1. low-density amorphous InGaZnO$_4$ (4.75 g/cm³), O atom (bonded to 2 In, 1 Ga and 1 Zn; 3.56 Å from the defect) at interstitial H (charge -1; as a hydroxyl; nearest metals Zn at 2.4 Å, In at 2.7 Å, In at 2.8 Å, Zn at 2.9 Å and In at 2.9 Å): r2SCAN meta-GGA (remark: not checked against measurements; a learned potential made the glass; metals trap two of the electrons, and in HSE06 such forms are almost never as stable as charge +1; includes a lasting rearrangement of the glass; without the cell's charged background, about 0.2 eV higher per unit of positive charge; with the core hole its sign may differ) initial-state chemical shift of the O 1s binding energy from its mean in the defect-free film 0.80 eV, change in the atom's initial-state O 1s binding energy on introducing the defect 0.08 eV